{"formula": "SnB4O7", "sg": "Pmn21", "xc": "HSE06, with r2SCAN's spin-orbit correction", "calculated band gap in the photodiode [eV]": 4.73}
{"formula": "Sr₃MoO₆", "sg": "Cmc2₁, No. 36", "xc": "r2SCAN, of the electrons alone, at long wavelengths", "birefringence": 0.078, "refractive index": 1.798}